the (001) BaBi₆O₄(PO₄)₄ surface (space group #2) (outermost layer Bi, subsurface O, from the bulk band edges) was studied in DFT-r2SCAN, where its EA equals 2.05 eV.
Li₂IBr·2H₂O (space group #25) was studied in r2SCAN+rVV10, where its convex hull distance ΔE_hull equals 9 meV atom⁻¹, its energy of cohesion equals 3.42 eV atom⁻¹, its theoretical density equals 3.08 g/cm3 and its DFT+SOC formation energy equals -1.291 eV atom⁻¹.
Within DFT-r2SCAN, Cu at infinite dilution in titanium germanide Ti₅Ge₃ (space group #193) (remark: it replaces Ge) is found to have a solution enthalpy at the solid solubility limit of 0.34 eV and a volume change of -1.9 Å³ per solute atom.
The Si_Sr–Sr_Si double antisite in CrB-type SrSi (charge: 0) was studied in DFT-r2SCAN (remark: ends as another defect, in which an exchanged atom lies far from the site that it was given), where its energy cost of swapping two nearby atoms equals 4.79 eV.
An In vacancy defect in silver zinc indium telluride AgZnInTe₃ (space group #8) was studied in r2SCAN+rVV10 with HSE06 band edges (remark: further charges may be stable), where its charge-state transition level (0/1−) referenced to the VBM equals 0.03 eV, its charge-state transition level (0/1−) under the CBM equals 0.99 eV, its charge-state transition level (2−/3−) referenced to the VBM equals 0.73 eV and its charge-state transition level (2−/3−) under the CBM equals 0.29 eV.
Within r2SCAN with HSE06 band edges, the Co self-interstitial in 2H-AgCoO₂ (space group #194) (defect formation energy minimized over growth conditions) (remark: further charges may be stable) is found to have a formation energy E_f of the defect with charge +2 for a Fermi level at the top of the valence band of 2.49 eV, a formation energy E_f of the defect with charge +1 for a Fermi level at the top of the valence band of 3.08 eV and a formation energy E_f of the defect with charge 0 for a Fermi level at the top of the valence band of 4.31 eV.
Within DFT-r2SCAN, Sb at infinite dilution in chromium boride Cr₃B₄ (space group #71) (remark: it replaces Cr; with a chemical potential of -0.64 eV for the replaced atom) is found to have a solution energy relative to the elemental solute of 5.00 eV.
Mg substituting for Sm in triclinic SmBO₃ (Wyckoff site 2i, x = 0.06, y = 0.35, z = 0.27) was studied in r2SCAN with HSE06 band edges (remark: further charges may be stable; 4f levels left out), where its charge-state transition level (0/1−) referenced to the VBM equals 1.61 eV and its charge-state transition level (0/1−) under the CBM equals 5.36 eV.
The (001) surface of Bi2CuSnS5 (space group Cmc21) (ending in half a plane of S over CuSn) was studied in DFT-r2SCAN, where its vacuum work function equals 4.69 eV.
The (001) surface of ZrGa (space group I41/amd) (ending in Zr over Ga) was studied in DFT-r2SCAN, where its Zr surface-atom displacement along the outward normal, referenced to the slab center equals -0.22 angstrom.
Within r2SCAN with HSE06 band edges, interstitial F in SrZrF6 (space group Cmme) is found to have an unpaired electron count at charge +1 of 0.00, an unpaired electron count at charge 0 of 1 and an unpaired electron count at charge -1 of 0.00.
Within DFT-r2SCAN, the (101̄1) intermetallic NiCu₃ surface (space group #166) (outermost layer half a layer of Cu, subsurface Cu and Ni) is found to have a Cu surface-atom displacement along the outward normal, referenced to the slab center of -0.10 angstrom.